Simulation summary

According to r²SCAN+rVV10, Br adsorbed on clean Rh(100), coverage 7.0 nm⁻² (lateral cell area of 1.15 nm²) (remark: its electronic state is in doubt; r2SCAN+rVV10's magnetism here may be an artefact; this method missed its lab check on level shifts) has an E_vac − E_F of 4.45 eV and a modification-induced work function change, ΔΦ of -0.76 eV.

According to RPBE on rescaled r²SCAN geometries, a freestanding 3.1 nm (110) film of cubic ScAl (space group Pm-3m) (13-atomic-layer-thick film) (remark: this method missed its lab check on elements' work functions) has an electron work function of 3.49 eV.